First-principles data

Crystal, Space group, Case, experiment, Method, Remark, EA [eV]
HfSrCO(112̄0) surface, R3m, 6.9 Å thick layer, -, HSE06@PBE, -, 1.76
ordered Li₂Si₀.₅Ge₀.₅O₃(0 1 0) surface, Cm, 4.7 Å thick layer, -, DFT (PBEsol), -, 1.87
InGaMgO4, R3m, "(11-20) surface, 5.1 Å film", -, DFT (LDA), -, 4.62
ordered InSe₀.₅S₀.₅, R3m, "2D sheet, thickness of 2 layers", -, HSE06@PBE, doubtful, 4.65
anatase hafnium(IV) oxide(1 1 0) surface, I4₁/amd, 7.1 Å thick layer, HfO2 (phase not stated): electron affinity = 2.7 eV, DFT (PBE), -, 2.61
diamond-cubic germanium(0 0 1) surface, -, "hydrogen-terminated film, 4.3 Å thick", -, DFT (LDA), -, 3.75
tin(II) oxide (SnO), Pmn2₁, "2D sheet, number of layers: 1", "SnO (P4/nmm): electron affinity = 3.8 eV (printed film about 4 nm thick, UPS)", PBE0@PBE, -, 2.30
WSSe, -, "substitutional Cr impurity at the W site (Cr_W) in a sheet, with 8.33% chromium", -, DFT (PBEsol), doubtful, 3.76